Crystal; Case; Theory; Remark; Areal density of contacts from the film's O to the electrode's W [per nm²]; Shortest length of contacts from the film's O to the electrode's W [Å]; Mean length of contacts from the film's O to the electrode's W [Å]; Areal density of contacts from the film's Zr to the electrode's W [per nm²]; Shortest length of contacts from the film's Zr to the electrode's W [Å]; Mean length of contacts from the film's Zr to the electrode's W [Å]
short-circuited W(110)/Hf₀.₅Zr₀.₅O₂(001)/W(110) capacitor with a polar Pca2_1 film; 8 cation planes thick, ordered alloy, at +1% biaxial strain, bcc W strained to fit the film, abrupt single-domain model, polarization counted from cubic fluorite, at the interface that the polarization points toward; r2SCAN+rVV10; not checked against measurements; 8.7; 2.02; 2.09; 14.8; 2.82; 3.26